the aqueous cleavage of the Ta-O bond of TaO(OH)2-OTaO(OH)2 (a cluster model of Ta2O5) by OH⁻, 2 further explicit waters, etchant at 1 mol/L, hydrolysis
functional: ωB97M-V/C-PCM//B3LYP-D4
remark: this method missed its lab check; includes the metal's uptake of water; the metal may hold too few waters; forms with a further bridge, which can be much lower, were left out
ΔG of the reactant complex vs. separated reactants (25 °C): -172.6 kJ mol⁻¹
G(product complex) − G(separated reactants) at 25 °C: -107.2 kJ mol⁻¹